First-principles data

Ta2O5 (space group C2)
functional: a fit to the RPA's screening (on r2SCAN's bands)
inverse range of the screening: 1.44 Å⁻¹

inverse spinel Zn2SnO4 (space group Imma)
functional: a fit to the RPA's screening (on r2SCAN's bands)
inverse range of the screening: 1.42 Å⁻¹

Bi6TiO8(PO4)2 (space group C2)
functional: a fit to the RPA's screening (on r2SCAN's bands)
inverse range of the screening: 1.34 Å⁻¹